First-principles data

r2SCAN meta-GGA run on LaTc2Al2B [P4/mmm] finished: wavelength of the dip in R(λ) = 490 nm, reflectance at the dip minimum = 33 %
r2SCAN+rVV10 run on SrIrSb [C2/m] finished: avg. Bader vol. (Sr) = 19.7 Å³, avg. Bader vol. (Ir) = 27.1 Å³, avg. Bader vol. (Sb) = 31.3 Å³
r2SCAN meta-GGA run on SrCa2YPd [No. 123] finished: average QTAIM charge of Sr = 0.81 e, average QTAIM charge of Ca = 1.17 e, average QTAIM charge of Y = 0.13 e, average QTAIM charge of Pd = -3.30 e
r2SCAN meta-GGA run on CaZn4Si3 [P4/mmm] finished: ΔEf = -0.2 eV atom⁻¹